First-principles data

| formula | symmetry | system | method | result |
|---|---|---|---|---|
| CuGa | P6/mmm | - | r2SCAN meta-GGA | formation energy -0.09 eV per atom |
| C₃Sn₃Ti₅ | R3m | (0001) facet | PET-MAD | transition-state energy for splitting H2 by a learned potential, which relaxed the structures 1.00 eV; adsorption energy of whole H2 by a learned potential, which relaxed the structures -0.12 eV; energy of H2's fragments side by side by a learned potential, which relaxed the structures 0.30 eV |